Formula	Symmetry	System	Theory	Typical distance from Ni to the nearest Ni [Å]	Typical distance from Ni to the nearest Si [Å]	Typical distance from Si to the nearest Si [Å]
NiSi₂	Fm-3m, #225	randomly distributed Ni_Si substitutional defects, 4% of Si sites, equivalent to 2.9 per 100 total lattice sites	PBEsol	3.67	2.30	2.65